At the HSE06 level, the Lu_{Hf}-Lu_{Hf} complex in monoclinic HfO2 in P21/c, monoclinic (net magnetization 1 μB (q = +1), 0 μB (q = 0)) (remark: the host also self-traps holes; such energies were too low in their lab check) shows a vertical photoionization energy (hole release from charge +1) of 1.75 eV.